Calculations on a neutral O monovacancy (V_O) (site 1 of 6) in In2CrMnO6 (P1, triclinic) (30-atom cell, from the pure elements) with HSE06 yield a defect formation enthalpy ΔHf of 4.14 eV.

Calculations on a neutral Nb antisite on the Hf site (Nb_Hf) (site 1 of 2) in Hf3Ta2NbC6 (P-1, triclinic) (24-atom cell) with r2SCAN+D3(BJ)-ATM yield a density of electronic states g(E) within roughly 0.4 eV on either side of the Fermi level of 0.274 states/eV per atom.